Computed values

When the wet-etch step in which H3PO4 in water breaks the Al-Sb bond of the AlSb cluster model AlCl2(H2O)-SbH2 (3 added explicit waters, c(etchant) = 1 mol/L, via initial addition of the new group to the metal) is calculated with ωB97M-V/SMD//B3LYP-D4 (remark: this method missed its lab check; includes the metal's uptake of water; the metal may hold too few waters), the ΔE_elec of the reactant complex vs. separated reactants is -61.4 kJ/mol, the TS1 electronic energy relative to infinitely separated reactants (Al-O bond forming, H transferring) is -39.4 kJ/mol, the electronic energy ΔE of the intact-bond intermediate with a new non-aqua ligand on the metal, measured from the isolated reactants is -86.3 kJ/mol, the electronic energy of the second transition state (Al–Sb bond breaking with 2 hydrogen transfers) with respect to the isolated reactants is -50.8 kJ/mol and the electronic energy change from the isolated reactants to the product complex is -182.5 kJ/mol.